HISS predicts that amorphous InGaZnO$_4$ (quenching rate = 3 K/ps) containing one interstitial O$_2$ molecule (mean over sites beside voids) (remark: a learned potential made the glass; not checked against measurements; it may sooner change its charge at most sites; a lower hop is often missed; one hop doesn't show how mobile it is; the sites that gave a value needn't be typical) has a barrier height of the easiest single hop of O$_2$ to a new site, charge state 0 of 1.82 eV.